First-principles data

stishovite (silicon dioxide) by DFT (r2SCAN) → relative energy E<sub>rel</sub> (reference: P6422 structure) 130.9 meV/atom